Computed values

With HSE06 ΔSCF on r2SCAN+rVV10 geometries, we obtain for a surface Hf atom (bonded to 5 O and N, and to As of the adsorbate; 1.3 Å below the adsorbate-free surface's top heavy atom) beside intact adsorbed AsH3 on aminated monoclinic HfO2(001) (bridging NH2: 3.8 nm⁻², bridging OH: 3.8 nm⁻²) (coverage 0.95 per nm²) (remark: its lab check passed, but had no case like this; the surface is metastable, as it has a lower form; less sure for a transition metal in a compound) a binding energy offset of the hafnium 4f7/2 photoemission peak from the substrate's own peak of -0.23 eV.